Simulation summary

Q: What does r2SCAN meta-GGA give for GdH2NO5 [#4]?
A: The cohesive energy is 4.66 eV per atom.